Simulation summary

Calculations on an antimony substitutional on tellurium (next to 5 Mn) in Mn3AlTe6 (space group P1) (substitution level 1/18) with BEEF-vdW yield a N(E) within ~0.4 eV of EF of 0.521 states/eV per atom, a spin polarization near the Fermi level of -5.48 %, a total spin magnetic moment of the cell of 28.63 μB and a highest spin magnetic moment among all atomic sites of 3.479 μB.
With r2SCAN+D3(BJ), we obtain for S substituting for P (site 4 of 4) in Zr7P4 (space group P-1) (1 in 16) a N(E) within ~0.4 eV of EF of 0.596 states/eV per atom.
With HSE06, we obtain for Hf2Zr6CN7 (space group P-1) a N(E) within ~0.4 eV of EF of 0.264 states/eV per atom.
Calculations on Hf2Zr2NbS10 (space group P3m1) with HISS yield a N(E) within ~0.4 eV of EF of 0.144 states/eV per atom.
Calculations on a neutral rhodium-on-germanium antisite (3-fold site) in Ca3Pt2Rh2Ge4 (space group Immm) (supercell of 33 atoms) with PBEsol yield a N(E) within ~0.4 eV of EF of 0.420 states/eV per atom.
With WC, we obtain for LaPt2Zn4 (space group P4_2/mnm) a N(E) within ~0.4 eV of EF of 0.381 states/eV per atom.
With PBEsol, we obtain for a bismuth substitutional on tin (site 2 of 2) in SnGe5 (space group P1) (substitution level 1/6) a N(E) within ~0.4 eV of EF of 0.145 states/eV per atom.
With r2SCAN, we obtain for LaYBC2 (space group I4mm) a N(E) within ~0.4 eV of EF of 0.282 states/eV per atom.
With HSE06+D3(BJ), we obtain for a chlorine substitutional on sulfur in LaCu2Bi2S2O4 (space group C2/m) (substitution level 1/8) a N(E) within ~0.4 eV of EF of 0.210 states/eV per atom.
With TASK, we obtain for a phosphorus substitutional on arsenic (next to 6 Zr) in ordered Hf0.5Zr0.5Sb0.5As0.5 (space group P-3m1) (substitution level 1/8) a N(E) within ~0.4 eV of EF of 0.265 states/eV per atom.
With HSE06, we obtain for ordered Ta0.5Nb0.5MoP2 (space group P3m1) a N(E) within ~0.4 eV of EF of 0.315 states/eV per atom.
Calculations on RuWNiCuAl4 (space group Fmm2) with r2SCAN yield a N(E) within ~0.4 eV of EF of 0.329 states/eV per atom.
Calculations on La10Sn3Sb3 (space group P-62m) with WC yield a N(E) within ~0.4 eV of EF of 1.068 states/eV per atom.
With PBEsol, we obtain for Sr3Mn2FeO9 (space group P3m1) a N(E) within ~0.4 eV of EF of 0.270 states/eV per atom, a spin polarization near the Fermi level of 32.18 % and a highest spin magnetic moment among all atomic sites of 2.740 μB.
Calculations on K2Mo3As3 (space group P-6m2) with r2SCAN+SOC yield a N(E) within ~0.4 eV of EF of 0.485 states/eV per atom.
Calculations on an indium substitutional on silver in YPtAg2 (space group I4/mmm) (substitution level 1/18) with HSE06 yield a N(E) within ~0.4 eV of EF of 0.257 states/eV per atom.